formula; space group; case; method; remark; result
the aqueous cleavage of the Si-P bond of SiH2(OH)-PH2 (a cluster model of phosphorus-doped silicon) by water (helped by H3PO4); -; 3 further explicit waters, etchant at 1 mol/L, associative path; ωB97M-V/C-PCM//B3LYP-D4; this method missed its lab check; "free energy of activation ΔG_act (25 °C, max. rise from reactants or any prior minimum) 83.3 kJ/mol; log₁₀(k_TST/s⁻¹) per bond (25 °C, [etchant] = 1 M) -1.8"
Sn interstitial in a-SiOCN with 11% H; -; q = +1, E_F = E_g/2 above the VBM, average of the lowest-energy sites of all cells; PBEsol on r2SCAN geometries; "not checked against measurements; the glass is a bond-switching model"; "solution energy relative to bulk Sn 2.43 eV; solution energy relative to an isolated Sn atom -1.14 eV"
AlSb (aluminum antimonide); -; carbon dopant on an aluminum site, defects of charge -1, ignoring scattering from mobile carriers; r2SCAN + T-matrix and Boltzmann transport; "this method missed its lab check on dopants that give free carriers; the defect's scattering is probably a little low"; "phonon thermal conductivity at 300 K and a defect density of 1 × 10¹⁷ cm⁻³ 62.7 W m⁻¹ K⁻¹; lattice thermal conductivity at 300 K for a defect concentration of 1 × 10¹⁸ cm⁻³ 62.0 W m⁻¹ K⁻¹; k_L (300 K, defect conc. 1e19 cm⁻³) 55.9 W m⁻¹ K⁻¹; κ_ph (T = 300 K, N_def = 1 × 10²⁰ cm⁻³) 31.7 W m⁻¹ K⁻¹; lattice thermal conductivity κ_L (300 K, 1e21 defects/cm³) 10.3 W m⁻¹ K⁻¹"
indium at the coincidence-lattice interface between the (001) faces of Cu and TiN; -; solute coverage 1 atom per 0.83 nm², 13:9 coincidence cell, 33.7° rotation, TiN strained 1.5% and 1.5%; r²SCAN; "not checked against measurements; an idealized interface, with no sites tried inside the TiN"; ΔE_seg^s, bulk Cu substitutional site → Cu fracture surface (negative if segregation is favored) -1.46 eV
homogeneous gas reaction in which In(CH3)F2 and Al(CH3)3 swap ligands to yield In(CH3)2F and Al(CH3)2F; -; -; ωB97M-V//ωB97X-D3(BJ); not checked against measurements; "enthalpy of reaction at 298 K -119.7 kJ/mol; reaction free energy ΔG at 100 °C and 1 bar -122.0 kJ/mol; reaction free energy ΔG at 200 °C and 1 bar -122.6 kJ/mol; reaction free energy ΔG at 300 °C and 1 bar -123.2 kJ/mol; reaction free energy ΔG at 400 °C and 1 bar -123.8 kJ/mol"
InGaZnO4 (IGZO); P2/m; tungsten dopant on a gallium site, Ga and Zn ordered in rows, charge +2, spin 1/2, about Cs symmetry, nucleus: In with 6 O at 2.12 to 2.29 Å, 3.69 Å from the atom with the most spin, mean of 2 alike; r2SCAN on HSE06 geometries; "sensitive to the k-mesh; the sign means little, as η is near 1"; quadrupolar coupling constant C_Q of ¹¹⁵In 163 MHz
bare Mo(110) surface; -; "band of the C-H stretch of CH3 bonded to Mo and Si (the highest in wavenumber of 3 such; 2 modes per cell) at the reacting site after the step SiHMe3 → SiMe3* + H*, 1.1 nm² supercell"; rev-vdW-DF2; the product may have lower forms; mean bond distance of the stretching bonds 1.103 Å
amorphous ternary oxide containing indium and gallium in a mole ratio of 1 to 2; -; "O atom (bonded to 2 In and 1 Ga; 2.81 Å from the defect) at an O vacancy holding one H (charge +1; as H on metal; the missing O was bonded to 1 In and 3 Ga; nearest metals Ga at 1.9 Å, Ga at 1.9 Å, Ga at 2.4 Å, In at 2.7 Å and Ga at 3.2 Å)"; HSE06 on r2SCAN geometries; "such values missed their lab check; a learned potential made the glass"; NQCC C_Q for ¹⁷O 5.27 MHz